Simulation summary

Within DFT (r2SCAN), Al₂O₃ in R-3c (corundum structure, uniaxial compression along [10-10], all other stress components relaxed) (remark: past the first instability in r2SCAN) is found to have a strain energy at 20% compressive strain of 671.9 meV per atom, a strain energy at 22% compressive strain of 847.1 meV per atom, a strain energy at 24% compressive strain of 1051.6 meV per atom, a strain energy at 25% compressive strain of 1165.8 meV per atom and a strain energy at 25.5% compressive strain of 1224.6 meV per atom. Ag on Ga's site in InGaZnO4 in P2/m (Ga and Zn ordered in rows, charge +1, spin 1/2, about Cs symmetry, nucleus: O with 2 Zn at 1.99 to 2.00 Å, 1 Ga at 2.14 Å and 1 Ag at 2.25 Å, with the most spin) was studied in r²SCAN on HSE06 geometries, where its eQV_zz/h at the ¹⁷O nucleus equals -9.24 MHz and its ∫(ρ↑ − ρ↓) dV over the atom's Voronoi cell equals 0.484 electrons. An ordered monolayer of the silanetriol C11H26O3Si (O-H* + R-Si(OH)3 → O-Si(OH)2R* + H2O, R = undecyl) on (101) face of α-cristobalite (SiO₂) bearing 4.9 single silanol groups per square nanometre (coverage 4.9 molecules nm⁻², 2 per surface cell) was studied in rev-vdW-DF2 (remark: not checked against measurements; the silanes aren't cross-linked), where its energy change per molecule on reaction of the gas with the uncoated surface (negative if energy is released) equals -1.47 eV and its area-normalized reaction energy with respect to the uncoated substrate and the vapor (negative values favorable) equals -7.2 eV/nm². gaseous ZrS⁻ (anion of: zirconium monosulfide) was studied in ωB97M-V//ωB97X-D3(BJ), where its multiplicity of the electronic ground state equals 2. Mg on Si's site next to interstitial O in 4H-SiC in P63mc (4H polytype, charge -2, C1 symmetry, local vibrational mode: the 2nd highest of 2 found about its light atoms, mostly of atoms other than the defect's O) was studied in DFT (r2SCAN), where its fractional contribution to the mode kinetic energy from a C neighbour 1.41 Å away from the O of the defect equals 0.73, its fraction of the mode's kinetic energy on a nearby Si atom (larger contribution of 2 such atoms) equals 0.09, its mode kinetic energy fraction on the smaller contributor of 2 nearby Si atoms equals 0.08 and its fractional contribution of the defect's oxygen atom to the kinetic energy of the mode equals 0.05. Within rev-vdW-DF2, CH₂OH(a) → HCHO(a) + H(a) on the Mo(110) facet (remark: this method missed its lab check) is found to have an ETS − EIS, with the adsorbed reactant as initial state of 0.64 eV. Within ωB97X-D3(BJ), gaseous Si(OH)(OEt)3⁺ (doublet, cation of: triethoxy(hydroxy)silane) is found to have a net Hirshfeld charge on the Si atom of 0.61 e, a Hirshfeld partial charge of the OH fragment of -0.07 e, a least positive Hirshfeld charge on one ethoxo ligand of 0.00 e, a most positive Hirshfeld charge on one ethoxo ligand of 0.47 e, a Hirshfeld ρs(Si) of 0.01 and an OH ligand Hirshfeld spin population of 0.01. Within RPBE//rev-vdW-DF2, a layer of O adatoms on the Si-terminated TiSi(210) surface (b < c < a setting) (slab area 0.97 × 10⁻¹⁴ cm² per cell) (remark: not checked against measurements; the surface itself rearranges; may be far too high, as forms that rebuild the surface were set aside; the thin slab's top layer has slid) is found to have an E_f per adsorbate at 21.5 nm⁻² (average, referenced to O₂(g)) of -3.10 eV. Within r²SCAN+rVV10//rev-vdW-DF2, the (021) surface of ZrSi2 in Cmcm (outer planes as cut: Si/Si/Zr/Zr at depths of 0.0/0.4/1.0/1.3 Å, axes: 3.7 × 14.8 × 3.7 Å) (remark: not checked against measurements) is found to have a workfunction of 4.9 eV. Measurements on ZrSi2 (Cmcm) find a work function of 4.1 eV. Within binary-encounter-Bethe (BEB) theory on Hartree-Fock orbitals with an ωB97M-V threshold, gaseous PCl2(OiPr) (name: dichloro(isopropoxy)phosphine) (remark: not checked against measurements) is found to have a Maxwellian EII rate coefficient at kT_e = 2 eV of 2.6e-16 m³/s, a Maxwellian EII rate coefficient at kT_e = 3 eV of 2.5e-15 m³/s, a Maxwellian EII rate coefficient at kT_e = 5 eV of 1.9e-14 m³/s and a Maxwellian EII rate coefficient at kT_e = 10 eV of 1.1e-13 m³/s. Within r²SCAN+rVV10, one Ar atom in ZrO₂ (amorphous) (site of lowest insertion energy in one supercell, nearest atom of the unperturbed glass 2.11 Å from its center, tightest contact Ar–O 2.64 Å, thermal motion neglected) (remark: a learned potential made the glass; bonds of the glass change) is found to have a Bader atomic charge Q(Ar) of -0.04 e, a max. glass-atom displacement of 0.63 Å and an E_strain (glass) of 0.53 eV. Within B3LYP-D4/C-PCM with 12 explicit outer waters, aqueous C4H13N3 (singlet; ligand, in any protonation state: diethylenetriamine) is found to have a mean count of donated hydrogen bonds to outer-sphere water of 0.7 and a mean number of HOH···solute hydrogen bonds from the outer waters of 3. The nitrogen interstitial (Nᵢ) in m-HfO₂ (most favourable atomic arrangement for each defect charge) was studied in DD-r²SCAN (remark: not checked against measurements), where its lowest principal value of the elastic dipole tensor for q = +1, EF = E_VBM (positive = expansive) equals -1.9 eV, its middle eigenvalue of the elastic dipole tensor, charge state +1, EF at the valence band maximum (positive for lattice expansion) equals 5.5 eV and its elastic dipole tensor, max. principal value (q = +1, EF at VBM, > 0 for expansion) equals 10.5 eV. Within ωB97M-V/SMD//B3LYP-D4 with no outer waters, [Zn(NO₃)(OH)(H₂O)₃](aq) (distorted octahedral, singlet, ligand bound by 2 O; ligand, in any protonation state: nitrate) is found to have an IAO-derived charge on the zinc atom of 1.55 e, a q_IAO(NO₃ ligand) of -0.89 e, a mean IAO fragment charge per aquo ligand of 0.06 e, a q_IAO(OH ligand) of -0.84 e and a highest IAO charge on any H atom of 0.435 e. Within r²SCAN on rescaled PBEsol geometries, a free-standing 0.56 nm diameter [10-10] nanowire of Co in P6₃/mmc (periodic cell containing 10 atoms) (remark: not checked against measurements) is found to have a formation energy per atom relative to the parent bulk crystal at 0 K of 1.306 eV atom⁻¹ and an effective surface energy γ_eff at 0 K (excess energy per nominal area) of 2.77 J m-2. Within rev-vdW-DF2//r²SCAN+rVV10, the etch step (*Si)2(*SiCl)SiCl + HF(g) → (*Si)2SiClF + *SiHCl (HF breaking the Si-Si dimer bond) on Si(100)-(2×1), with one Cl on each dimer atom (1.18 nm² cell) (remark: not checked against measurements) is found to have an E_ads = E(surface + reactant) − E(surface) − E(reactant) of -0.14 eV and a product energy minus the sum of the isolated reactant energies of -0.47 eV. The reaction O-H* + Hf(NMe2)4 → O-Hf(NMe2)3* + HNMe2 (Hf(NMe2)4 = tetrakis(dimethylamido)hafnium) at a full inhibitor layer of butanethiol (bound by BuSH + OH* → C4H9S* + H2O; 3.1 per nm²) on a-Ta₂O₅ slab with 4.7 surface OH per nm² (1.27 nm² of surface per supercell) was studied in ωB97M-V//r²SCAN+rVV10 (remark: not checked against measurements; from a constrained structure, not a true saddle; one patch of a glass that a learned potential made; the slab has a lower form), where its transition-state energy referenced to the reactants at infinite separation equals -0.83 eV and its ΔE‡ (from the adsorbed state) equals 1.03 eV. the gas-phase reaction Hf(CH3O)(MeCp)2(CH3) → Hf(CH3O)(MeCp)2 + CH3 was studied in a collision-limit estimate on ωB97M(2)//PBE0-D3(BJ) with Lindemann falloff (remark: not checked against measurements), where its log10 of the upper-bound rate coefficient in s⁻¹ (300 °C, 100 Pa N₂ buffer gas) equals -6.8. The hydrogen–hydrogen complex (Hᵢ–Hᵢ) in rutile TiO₂ in P4₂/mnm (charge 0, spin 1, about C1 symmetry, nucleus: H with 1 O at 0.98 Å, part of the defect, 3.69 Å from the atom with the most spin) was studied in PBEsol on HSE06 geometries, where its ¹H Fermi contact coupling equals 0.01 MHz, its ¹H dipolar hyperfine coupling T (A∥ = a_iso + 2T) equals 0.36 MHz and its ∫(ρ↑ − ρ↓) dV over the atom's Voronoi cell equals 0.000 electrons. V_O near the a-SiO₂/a-InGaZnO₄ interface, model 2 (interface 2, depth 6.4 Å into a-InGaZnO₄, CN(Ga) = 2, CN(In) = 1, CN(Zn) = 1) was studied in HISS (remark: one site in one model; shallow levels aren't counted; includes a wider rearrangement of the stack; a lower structure may be missing), where its equilibrium charge state over the entire bandgap of amorphous InGaZnO₄ equals 2 e. Within HSE06 (partly with r²SCAN force constants) + T-matrix and Boltzmann transport, Mg on In's site in zinc-blende InAs in F-43m (charge -1, no free-carrier scattering, 1e20 defects/cm³, 300 K, relaxation-time approximation) (remark: the same calculation in r2SCAN missed its lab check on dopants that give free carriers; the defect's scattering is probably a little low; the change in the bonds probably reaches beyond the atoms calculated) is found to have a frequency at which the cumulative κL reaches 50% of its total of 1.0 THz and a MFP below which phonons contribute 50% of the lattice thermal conductivity of 420 nm. Ti₂PbC MAX phase (no grain boundaries, completely diffuse surface scattering, orientation average) was studied in r²SCAN + spin-orbit coupling + a Boltzmann size-effect model (remark: not checked against measurements; its bulk resistivity comes from a calculation that missed its lab check), where its ρ(295 K) of a square wire, w = h = 5 nm equals 101 uOhm cm, its ρ(295 K) of a square wire, w = h = 10 nm equals 72.2 uOhm cm, its ρ(295 K) of a square wire, w = h = 20 nm equals 57.8 uOhm cm and its ρ(295 K) of a square wire, w = h = 50 nm equals 49.7 uOhm cm. Within r²SCAN+rVV10, HfI4 adsorbed on a full inhibitor layer of butylphosphonic acid (bound by BuPO3H2 → PC4H10O3* + ½ H2; 5.7 per nm²), less one molecule per cell, on clean (0001) surface of ruthenium (1.57 nm² of surface per supercell) (remark: not checked against measurements; the reference layer relaxed to a lower form) is found to have a molecular E_ads, negative for exothermic adsorption of -0.50 eV. oxygen interstitial defect in a-In-Zn-O, In/Zn = 1/5 (at a site where it rests at charge 0 as a peroxide ion, with O bonded to Zn at 1.99 Å, In at 2.21 Å, and O bonded to Zn at 2.03 Å, In at 2.20 Å, In at 2.47 Å, Fermi level at the conduction band minimum, against ½O2) was studied in DD-PBE0 (remark: a learned potential made the glass; not checked against measurements, and a related check on crystals missed; a single hole may be bound too weakly; one site in one model; includes a lasting rearrangement of the glass), where its formation energy of the defect in the -1 charge state equals 0.12 eV. eta-TiNi₃ in P6₃/mmc (r²SCAN geometry) was studied in LAK + Boltzmann transport with a constant mean free path (remark: the same calculation in r2SCAN missed its lab check), where its apparent carrier concentration from the magnitude of the mean Hall coefficient at 295 K equals 0.978 ×10²² cm⁻³ and its Hall mobility per nm of mean free path at 295 K equals 1.12 cm²/(V s). the gas-phase ion-pair formation e⁻ + Cl2 → Cl⁺ + Cl⁻ + e⁻ (parent molecule: chlorine) was studied in B2GP-PLYP-D3(BJ)//ωB97X-D3(BJ) (remark: not checked against measurements), where its minimum energy thermochemically required for the reaction at 0 K equals 11.66 eV. Within r²SCAN-D4//ωB97X-D3(BJ), the gas-phase ion-pair formation e⁻ + As(iPr)Cl2 → As(iPr)Cl⁺ + Cl⁻ + e⁻ (remark: not checked against measurements) is found to have a minimum energy thermochemically required for the reaction at 0 K of 7.68 eV. Within ωB97X-D3(BJ), the reactant adduct in the vapor-phase ligand-exchange step MoO₂Br₂ + BH₃ → MoH(O)₂Br + BH₂Br (in the singlet electronic state) is found to have a distance between the B and Br atoms that become bonded in the reaction of 3.75 Å and a B-Br Mayer bond order (bond formed by the reaction) of 0.00. interstitial H inside the layer of free-standing monolayer InSe was studied in rev-vdW-DF2 (remark: not checked against measurements), where its neutral defect formation energy referenced to H₂ gas equals 1.51 eV. Within RPBE on rescaled rev-vdW-DF2 geometries, one In atom in Rh(110) (substitutional site, top surface layer) (remark: the same calculation in rev-vdW-DF2 missed its lab check on pure metals) is found to have a substitutional impurity formation energy (μ_In set by gaseous InH₃ minus 3/2 H₂, μ_Rh by bulk solid Rh) of -3.43 eV and a segregation energy E_seg with respect to the same type of site at a depth of 5.2 Å (negative if this site is favoured) of -1.54 eV. Within ωB97X-D3(BJ), gaseous Mo(C2H4)(CO)3⁻ (doublet, anion of: tricarbonyl(ethylene)molybdenum) is found to have a shortest centre–ligand Mo–C bond distance of 1.902 Å, a longest Mo–C distance from the central atom to a ligand of 2.275 Å, a smallest C–Mo–C bond angle of 87 degrees, a maximum C–Mo–C valence angle of 94 degrees, a smallest C-Mo-C2H4 angle of 102 degrees and a largest C-Mo-C2H4 angle of 156 degrees. Within r²SCAN+rVV10//rev-vdW-DF2, the reaction Ru(chd)(CO)2* → Ru(CO)2* + chd* on Ru/Si-terminated CsCl-type RuSi(110) (chd: 1,3-cyclohexadiene) (remark: this method puts whole depositions too far uphill) is found to have a surface reaction energy ΔE, each adsorbate in its own cell of 0.10 eV.